Task: estimate the r2SCAN+rVV10 result for an O atom (bonded to C and Ti) of intact adsorbed Ti(OMe)4 on hydroxylated monoclinic HfO2 (-111) facet with 2.3 terminal OH and 2.3 μ-OH groups per nm² (coverage 0.76 per nm²) (remark: a bond of the surface opens).
Answer: internuclear distance of the oxygen-carbon bond 1.39 Å, internuclear distance of the oxygen-titanium bond 1.79 Å and height relative to the topmost heavy atom of the surface before adsorption 2.4 Å

Task: estimate the r2SCAN+rVV10 result for an O atom (in C2H7O3Si; bonded to C and Si) of the adsorbed product of the step O-Si(OMe)3* + H2O → O-Si(OH)(OMe)2* + MeOH (earlier: Si(OMe)4 binds at O-H and loses OMe as MeOH) on amorphous SiO2 bearing 4.1 OH groups per square nanometer (coverage 0.69 per nm²) (remark: one small patch, and a learned potential made the glass; the surface is metastable, as it has a lower form; the product may have lower forms).
Answer: internuclear distance of the oxygen-carbon bond 1.42 Å, internuclear distance of the oxygen-silicon bond 1.61 Å and height relative to the topmost heavy atom of the surface before adsorption 1.9 Å